DFT results

Calculations on Sn-doped SiGe (F-43m, 7.3×10²⁰ cm⁻³, 3.12% of Si sites substituted) (ordered alloy, periodic dopants in charge state q = 0, undoped lattice parameters from r2SCAN, w/o SOC) with LAK on r2SCAN geometries (remark: not checked against measurements) yield a conduction electron group velocity as a fraction of the undoped band's at the filling level for one electron per dopant atom, corrected for folding by the dopant superlattice of 1, a spectral weight of the unfolded conduction band at the hypothetical EF for n = N_dopant of 97 %, a contribution of tin orbitals to the conduction band at the hypothetical Fermi surface for one electron per dopant of 1.7 % and a site-projected conduction-band weight (replaced atom, before doping, at the level reached with one electron per dopant) of 1.5 %.